DFT results

Within transition-state theory on r2SCAN+rVV10 (no better than guessing on published processes), the initial uptake of (2,4-dimethylpentadienyl)(ethylcyclopentadienyl)ruthenium after the inhibitor bis(dimethylamino)dimethylsilane (100 Pa; a layer with a one-molecule gap in each cell wherever it stays, which leaves SiOCH with none) on bare Cu(111) versus methylated amorphous SiO2 (a model of SiOCH), with 2.8 Si-CH3 and 1.4 OH per nm² (precursor at 10 Pa) (remark: this method missed its lab check on sticking probabilities; first steps on ideal surfaces, not a film's selectivity; one patch of a glass that a learned potential made; the limits are for a further step that takes 1 s or no time; the slab may have a lower form; this approach missed its lab check on selectivity; uptake on Cu(111) may be too high; uptake on SiOCH may be too low) is found to have a lower bound on log10(r_uptake on Cu(111) / r_uptake on SiOCH) at 150 °C of 8.6 and an upper bound on log10 of the uptake-rate ratio, Cu(111) to SiOCH, at 150 °C of 10.1.